Calculated properties

HSE06 on r²SCAN geometries run on amorphous InGaZnO₄ cooled from the melt at 270 K/ps, In atom (neighbours O at 2.06, 2.15, 2.15, 2.15 and 2.23 Å; nearest metal Zn at 3.01 Å; 2.72 Å from the defect) at interstitial H (charge 0; as H on metal; nearest metals Zn at 1.8 Å, In at 2.1 Å, In at 2.7 Å, Ga at 3.2 Å and In at 3.5 Å) (remark: a learned potential made the glass; the structure isn't a minimum in HSE06; this form is never the stable one in HSE06) finished: net s spin on the atom (in its PAW sphere) = -0.003 electrons, net p spin on the atom (in its PAW sphere) = -0.004 electrons, net d spin on the atom (in its PAW sphere) = -0.001 electrons
r²SCAN run on non-crystalline Ga₂O₃, H atom (nearest O at 0.988 and 2.83 Å; its O has Ga at 1.93 Å (which has 4 O), Ga at 1.94 Å (4 O)) at an O vacancy holding two H (charge +1; as one H on metal and a hydroxyl; the missing O was bonded to 3 Ga; nearest metals Ga at 1.9 Å, Ga at 1.9 Å, Ga at 2.5 Å, Ga at 3.3 Å and Ga at 3.5 Å) (remark: a learned potential made the glass; this form is never the stable one in HSE06) finished: net s spin on the atom (in its PAW sphere) = 0.000 electrons
r²SCAN run on amorphous indium gallium zinc oxide with an atomic ratio of In:Ga:Zn = 3:1:2, O atom (neighbours Ga at 1.80 Å (which has 4 O), Zn at 1.89 Å (3 O), Zn at 2.05 Å (4 O); 2.66 Å from the defect) at an O vacancy holding two H (charge +1; as two H on metals; the missing O was bonded to 2 In, 1 Ga and 1 Zn; nearest metals In at 2.1 Å, In at 2.1 Å, Ga at 2.3 Å, Zn at 2.8 Å and Ga at 3.3 Å) (remark: a learned potential made the glass; this form is never the stable one in HSE06) finished: net s spin on the atom (in its PAW sphere) = 0.003 electrons, net p spin on the atom (in its PAW sphere) = 0.091 electrons
HSE06 on r²SCAN geometries run on a-In-Ga-O (cation ratio In:Ga = 1:5), Ga atom (neighbours O at 1.83, 1.84, 1.87 and 1.91 Å; nearest metal Ga at 3.07 Å; 4.69 Å from the defect) at an O vacancy (charge +1; the missing O was bonded to 3 Ga; nearest metals Ga at 1.7 Å, Ga at 1.9 Å, Ga at 2.3 Å, In at 3.5 Å and Ga at 3.7 Å) (remark: a learned potential made the glass; this form is never the stable one in HSE06) finished: net s spin on the atom (in its PAW sphere) = 0.002 electrons, net p spin on the atom (in its PAW sphere) = 0.002 electrons, net d spin on the atom (in its PAW sphere) = 0.001 electrons